Computed values

crystal, space group, system, functional, remark, result
Zn₅In₂S₈, I4̄m2, -, r2SCAN, -, atomic volume 21.6 Å³ per atom
SnGe₈C, R3m, -, PBEsol, -, formation enthalpy 0.32 eV per atom
SiTe₂, Ibam, "+1.5% biaxial strain in the (001) plane, other dimensions held", SCAN, -, calculated band gap 0.53 eV
SiSn, P6₃mc, -0.5% biaxial strain in the (0001) plane, HSE06, -, min. optical phonon freq. at Γ (imag. as negative) 38.17 cm^-1
Ba₃SrO₄, Pm3̄m, -, PBEsol, -, atomic volume 19.8 Å³ per atom
MgCd₄S₅, R3m, "-3.6% biaxial strain in the (11-20) plane, other dimensions held", PBEsol, -, calculated smallest direct gap 1.350 eV
YScNb₂O₈, P2, -, PBEsol, -, mean clamped-ion dielectric constant 5.269; directionally averaged long-wavelength refractive index 2.295
Pt₅S₃Se₅Te₂, P3m1, -, rVV10, -, density of states within about 0.4 eV of the Fermi energy 0.318 states/eV per atom; arithmetic mean of the Voigt and Reuss shear moduli 24.77 GPa; aggregate Young's modulus Y (VRH) 63.58 GPa; C11 148.8 GPa; C12 51.20 GPa; C13 31.41 GPa
Nb₂TiSiC₄, P3m1, +3% shear strain between [1-100] and [0001], LAK, -, calculated band gap 0.00 eV
BiAlF₆, R3̄, -, LDA, doubtful, hole effective mass m_h* harmonically averaged over directions 5.831 mₑ
Al₃BP₃As, Pmm2, "+1.5% biaxial strain in the (001) plane, other dimensions held", PBEsol, -, strain energy per atom 5.190 meV/atom; mean in-plane stress (negative in compression) 2.910 GPa
RbCsIn₂Se₄, P6̄m2, on the lattice of RbCsSc2Se4, r2SCAN, without LO-TO splitting, highest Γ-point phonon frequency 218 cm^-1
Ba₂CdF₆, P3̄m1, -, SevenNet-0+D3(BJ) (machine-learned potential), -, formation enthalpy -3.30 eV per atom
ScVO₄, P2/c, -, HLE17, doubtful, m_e* 4.76 mₑ
CsLiGeF₆, P312, -1.5% biaxial strain in the (0001) plane, PBEsol, -, calculated smallest direct gap 6.303 eV
In2Al2N3As, Cmm2, -, HSE12, -, calculated smallest direct gap 0.244 eV